DFT results

With HSE06 on r2SCAN geometries, we obtain for an In atom (neighbours O at 2.13, 2.14, 2.19 and 2.26 Å; nearest metal Zn at 2.84 Å; 2.88 Å from the defect) with the most spin in its sphere at an O vacancy holding one H (charge 0; as H on metal; the missing O was bonded to 2 In and 1 Ga; nearest metals Ga at 2.0 Å, In at 2.3 Å, In at 2.9 Å, Ga at 3.0 Å and In at 3.5 Å) in low-density a-InGaZnO4 model with ρ = 5.24 g·cm⁻³ (remark: a learned potential made the glass; it may ionize in a larger cell; this form is never the stable one in HSE06) a s-projected atomic spin population (PAW sphere) of 0.176 electrons, a p-projected spin density integrated over the atomic PAW sphere of 0.072 electrons and an atomic d spin population ρd within the PAW radius of 0.011 electrons.
Calculations on a Ga atom (neighbours O at 1.86, 1.89 and 1.92 Å; nearest metal Ga at 2.82 Å; 3.09 Å from the defect) with the most spin in its sphere at an O vacancy holding one H (charge 0; as H on metal; the missing O was bonded to 3 Ga; nearest metals Ga at 1.8 Å, Ga at 2.3 Å, Ga at 2.8 Å, Ga at 3.1 Å and Ga at 3.6 Å) in Ga2O3 (amorphous) with HSE06 on r2SCAN geometries (remark: a learned potential made the glass; this form is never the stable one in HSE06) yield a s-projected atomic spin population (PAW sphere) of 0.195 electrons, a p-projected spin density integrated over the atomic PAW sphere of 0.114 electrons and an atomic d spin population ρd within the PAW radius of 0.008 electrons.